Calculated properties

compound; symmetry; case; functional; remark; result
α-quartz SiO2; P3221; As on Si's site next to C on O's site, net spin 0 μB at charge -1 and 1 μB at charge -2, in a metastable form at charge -1; DD-r2SCAN; "it has rearranged away from the named sites; one charge is never the lowest (negative U); the pair isn't bound at some charges; from an extrapolated curve; such values missed their lab check"; "reorganization energy in charge state -2, from the optimized geometry of charge state -1 3.24 eV; mean number of phonons emitted (Huang–Rhys factor) on relaxing in charge state -2 from the charge -1 geometry 96"
MgO; Fm-3m; N on O's site next to a vacancy of O, charge 0, spin 1/2, about C2v symmetry, nucleus: N with 6 Mg at 2.04 to 2.09 Å, part of the defect, 4.74 Å from the atom with the most spin; DFT-HSE06; -; "¹⁴N Fermi contact hyperfine constant 8.09 MHz; nitrogen-14 anisotropic hyperfine parameter (A∥ − a)/2 2.77 MHz; e²Qq/h (¹⁴N) 0.85 MHz; quadrupole asymmetry parameter 0.23; N↑ − N↓ in the atom's Voronoi cell 0.053 electrons; s-projected spin magnetization within the atom's PAW sphere 0.003 electrons"
θ-TaN(0001), with a full layer of NH in the places of the next N; -; "reaction N-Ta(NtBu)(NEt2)2* + H → N-Ta(NtBu)(NEt2)(NEtCHMe)* + H2 (hydrogen abstraction by a radical; following N-H* + Ta(NtBu)(NEt2)3 → N-Ta(NtBu)(NEt2)2* + HNEt2; the grafted Ta is bonded to one N of the surface), 0.89 nm² cell"; rev-vdW-DF2//r2SCAN+rVV10; "not checked against measurements; its electronic state is in doubt"; desorption energy of the gaseous product 0.04 eV
amorphous In-Ga-Zn oxide (In:Ga:Zn = 2:3:1); -; O atom (bonded to 1 In and 2 Ga at 1.83 to 2.11 Å), defect-free, quenched sample 6; DFT-r2SCAN; "such values missed their lab check; a learned potential made the glass"; "NQCC C_Q for ¹⁷O 4.96 MHz; η (EFG) 0.51"
amorphous Ga-Zn oxide (Ga:Zn = 1:1); -; "Ga atom (bonded to 4 O; 2.50 Å from the defect) at an O vacancy (charge 0; the missing O was bonded to 2 Ga and 1 Zn; nearest metals Zn at 1.5 Å, Ga at 1.6 Å, Ga at 2.5 Å, Zn at 3.0 Å and Ga at 3.3 Å)"; DFT-r2SCAN; "not checked against measurements; a learned potential made the glass; with the core hole its sign may differ"; "initial-state Ga 1s core-level shift (CLS) from the mean Ga binding energy in the defect-free film 0.37 eV; Ga 1s BE shift (initial state only, same atom, defective minus pristine) 0.19 eV"
gallium monoarsenide; -; nearest-neighbor B_Ga–Zn_Ga pair, charge -1, Cs symmetry; PBEsol at r2SCAN's lattice; -; average B–As bond length (4 bonds of the defect B, 64-site supercell, single k-point) 2.166 Å
amorphous-phase As2Se3; -; one N2 molecule, at one cell's lowest site, centred 2.8 Å from the nearest atom of the undisturbed glass, closest contact N to As 3.12 Å; r2SCAN+rVV10; "not checked against measurements; a learned potential made the glass"; "incorporation energy E_inc (free-gas reference, negative means bound) -0.10 eV; E_sol(with ZPE) − E_sol(without ZPE) 0.03 eV"
a-ZrO2 on a-Al2O3; -; "Al atom (bonded to 3 O at 1.86 to 1.90 Å and 1 Zr at 3.03 Å; 1.7 Å from the defect's centre; 1.7 Å into the amorphous Al2O3 from the interface) at an O vacancy (charge -1; spin moment 1 μB; 0.1 Å into the amorphous Al2O3 from the interface) in a stack"; r2SCAN ΔSCF on HSE06 geometries; "atoms' shifts narrowly missed their lab check; one small model of the interface; the mean of any spin-split line; the frozen core made Al's shifts 12% off in test molecules"; defect-induced shift in the Al 2p binding energy of the same atom -1.60 eV
gaseous SiCl3(NCO); -; name: trichloro(isocyanato)silane; binary-encounter-Bethe (BEB) theory on G0W0 levels//ωB97X-D3(BJ); not checked against measurements; "Maxwellian-averaged ionization rate coefficient at an electron temperature of 2 eV 1.8e-16 m³/s; Maxwellian-averaged ionization rate coefficient at an electron temperature of 3 eV 2.1e-15 m³/s; Maxwellian-averaged ionization rate coefficient at an electron temperature of 5 eV 1.7e-14 m³/s; Maxwellian-averaged ionization rate coefficient at an electron temperature of 10 eV 1e-13 m³/s"
ZrCp(NMe2)3 adsorbed on hydroxylated monoclinic HfO2(001), with 7.6 bridging OH per nm²; -; coverage 0.95 per nm², reacted: ZrC11H24N3 (with H from the surface, on Hf and O), 3 Zr-C bonds opened; r2SCAN+rVV10; "not checked against measurements; other products may be lower"; energy change on reactive adsorption of the gas-phase molecule (negative if exothermic) -2.04 eV
amorphous ternary oxide containing indium and gallium in a mole ratio of 1 to 1; -; "O atom (neighbours Ga at 1.98 Å (which has 5 O), In at 2.03 Å (4 O), In at 2.16 Å (5 O); 2.78 Å from the defect) at an O vacancy (charge +2; the missing O was bonded to 1 In and 2 Ga; nearest metals In at 2.4 Å, Ga at 2.9 Å, In at 3.3 Å, Ga at 3.4 Å and Ga at 3.5 Å), 1 eV broadening, energy scale calibrated to ZnO's measured peak"; r2SCAN with half a core hole; "such values missed their lab check; a learned potential made the glass; includes a lasting rearrangement of the glass"; "E_onset (O K-edge, σ = 0.25 Mb) 530.61 eV; center of gravity of the O K-edge absorption from 528 to 548 eV 538.55 eV; O K-edge XANES peak energy (peak 1 of 3) 532.1 eV; energy of the 2nd of 3 maxima in the oxygen K-edge X-ray absorption spectrum 535.4 eV; energy of the 3rd of 3 absorption maxima at the oxygen K edge 541.4 eV"
a-In–Ga–Zn–O with cation ratio In:Ga:Zn = 1:3:6; -; "Zn atom (neighbours O at 1.97, 1.98, 2.07, 2.23 and 2.29 Å; nearest metal Zn at 2.88 Å; 2.5 Å from the defect) at interstitial H (charge +1; as a hydroxyl; nearest metals Zn at 2.3 Å, Zn at 2.4 Å, Zn at 2.5 Å, Ga at 2.8 Å and Zn at 2.8 Å)"; r2SCAN ΔSCF; "not checked against measurements; a learned potential made the glass; without the cell's charged background, about 0.2 eV higher per unit of positive charge"; ΔBE(Zn 2p) relative to the Zn mean in the defect-free film 0.40 eV